Computed values

Crystal, Symmetry, Functional, Calculated band gap [eV]
monoclinic Sn2AgNa3S6, C2/m, hybrid DFT (HSE06), 1.82